Calculated properties

* BiCo2CuO4 [C2/m]: DFT-LDA formation energy -1.04 eV per atom
* ReCd2C2 [Imm2]: GGA-PBEsol formation energy 1.10 eV per atom
* Sn2C3 [R3m]: rev-vdW-DF2 formation energy 1.27 eV per atom
* ordered Sc0.5In0.5N [P3m1]: PET-MAD-S 1.6 (machine-learned potential) formation energy -1.08 eV per atom
* NiPtNb2Si2 [P2_1/m]: GGA-PBEsol formation energy -0.84 eV per atom
* AlGaNSb [P3m1]: PW91 formation energy -0.03 eV per atom
* DyMn4Sb12 [Im-3]: GGA-PBE formation energy -0.09 eV per atom
* WSn4S10 [P-3m1]: DFT-LDA (remark: doubtful: it includes the strain energy of another functional's geometry) formation energy -0.47 eV per atom
* rock-salt gallium monotelluride: PET-OMat-S (machine-learned potential) (remark: doubtful: it includes the strain energy of another functional's geometry) formation energy -0.19 eV per atom [experiment: GaTe (C2/m): formation enthalpy = -78 kJ/mol (298 K, calorimetry)]
* Pb2ZrTiO6 (lead zirconate titanate 50/50) [Pmm2]: r²SCAN formation energy -2.66 eV per atom
* SnZr2GeO8 [I-42m]: GGA-PBE formation energy -2.45 eV per atom
* MoWTaP3 [R3]: r²SCAN (remark: doubtful: it includes the strain energy of another functional's geometry) formation energy -0.69 eV per atom
* TaWTiC3 [C2/c]: PET-OMat-S (machine-learned potential) formation energy -0.51 eV per atom
* Cd2SSe [R-3m]: GGA-PBE formation energy -0.48 eV per atom
* Al3Ga3Y2N8 [Pm]: SCAN (remark: doubtful: it includes the strain energy of another functional's geometry) formation energy -1.14 eV per atom
* AgW2 [P-3m1]: rSCAN (remark: doubtful: it includes the strain energy of another functional's geometry) formation energy 0.60 eV per atom
* Ga3GdO6 [R3]: r²SCAN (remark: doubtful: it includes the strain energy of another functional's geometry) formation energy -2.41 eV per atom
* ordered Ge0.25Si0.75O2 [P312], P312 order with 38% unlike pairs: GGA-PBEsol formation energy -2.57 eV per atom
* Mg2HfSnO6 [P4/mmm]: GGA-PBEsol formation energy -2.10 eV per atom
* Pt4YB [P6/mmm]: GGA-PBEsol formation energy -0.78 eV per atom
* Pb2InVO6 [Pmm2]: r2SCAN+rVV10 (remark: doubtful: it includes the strain energy of another functional's geometry) formation energy -1.95 eV per atom
* ZnTa2O6 (zinc tantalate) [P4_2/mnm]: GGA-PBE (remark: doubtful: it includes the strain energy of another functional's geometry) formation energy -2.61 eV per atom
* NaCsHI [P4mm]: WC formation energy -0.98 eV per atom
* ordered CdS0.8Te0.2 [I4/m]: SevenNet-l3i5 (machine-learned potential) formation energy -0.44 eV per atom
* purple plague (Al2Au) [Fm-3m]: GGA-PBEsol formation energy -0.46 eV per atom [experiment: formation enthalpy = -30.2 kcal/mol (298 K)]
* ZnSiPSb [Pmm2]: GGA-PBE formation energy -0.05 eV per atom
* TiZrBa2O6 [Fm-3m], started as Fm-3m: GGA-PBEsol formation energy -3.31 eV per atom
* Li2CrSe2 [P-4m2]: MACE-MPA-0 (machine-learned potential) formation energy -0.79 eV per atom
* Ni4GeS8 [F-43m]: RPBE (remark: doubtful: it includes the strain energy of another functional's geometry) formation energy -0.15 eV per atom
* ordered AlSb0.5As0.5 [P-4m2]: GGA-PBE formation energy -0.29 eV per atom
* Ni3Pt [Cmmm]: WC (remark: doubtful: it includes the strain energy of another functional's geometry) formation energy -0.03 eV per atom
* In2GeSnO7 [Cm]: GGA-PBE formation energy -1.46 eV per atom